First-principles data

Formula, System, Method, Remark, Result
atomic H adsorbed on Si-terminated NiSi2(111) precovered with 5.2 H per nm², 1.15 nm² cell, RPBE//rev-vdW-DF2, the same calculation in rev-vdW-DF2 missed its lab check on clean surfaces, H2(g)-referenced formation energy -0.15 eV; change in adsorption energy relative to the clean surface (positive = weaker binding) 0.07 eV
"adsorbed C2H5 on Ru(0001) bearing 1.3 preadsorbed 2,4-dimethylpentadienyl (dmpd) groups per nm²", "1.59 nm² cell, dmpd: 2,4-dimethylpentadienyl", rev-vdW-DF2, this method missed its lab check on clean surfaces, ΔEf [CH4(g)/H2(g) reference] 0.91 eV
substitutional C on the Si site near the SiO2/4H-SiC(1-100) interface, "5.6 Å into the 4H-SiC from interface 2, at a site bonded to 4 C, Fermi level at the VBM of 4H-SiC, against graphite and Si", hybrid DFT (HSE06), one site in one model; not checked against measurements, "formation energy, charge state 0 3.86 eV"
SiH2CH3 adsorbed on Co/Si-terminated CoSi(100) precovered with 8.5 Cl per nm², 1.17 nm² cell, rev-vdW-DF2, "this method missed its lab check on clean surfaces; the surface itself rearranges; the layer rearranges into a higher form than its reference, and a lower one may exist", E_f [CH4(g)/SiH4(g)/H2(g) reference] 0.32 eV; change in adsorption energy relative to the clean surface (positive = weaker binding) 1.34 eV
COOH adsorbed on the (211) face of iridium with an existing adlayer of 1.6 acac/nm², "1.82 nm² cell, acac: acetylacetonate", rev-vdW-DF2, this method missed its lab check on clean surfaces; the layer has a lower arrangement that the search missed; the search may have missed a lower arrangement of the layer, E_f [H2O(g)/CH4(g)/H2(g) reference] 0.51 eV
NH2NH(ads) on C6H6-precovered Mo(321) with a C6H6 areal density of 1.2 × 10^14 cm⁻², 1.67 nm² cell, optB88-vdW//rev-vdW-DF2, the same calculation in rev-vdW-DF2 missed its lab check on clean surfaces, ΔEf [NH3(g)/H2(g) reference] -0.24 eV
"SiH2 on δ-Ni2Si(100) in the b < a < c setting, Ni-terminated, precovered with PF3 (2.9 nm⁻²)", 1.05 nm² cell, RPBE//rev-vdW-DF2, "the same calculation in rev-vdW-DF2 missed its lab check on clean surfaces; the layer rearranges into a higher form than its reference, and a lower one may exist", ΔEf [SiH4(g)/H2(g) reference] -0.47 eV; change in adsorption energy relative to the clean surface (positive = weaker binding) 0.29 eV
C2 on Rh(100), -, RPBE//rev-vdW-DF2, the same calculation in rev-vdW-DF2 missed its lab check, ΔEf [CH4(g)/H2(g) reference] 3.78 eV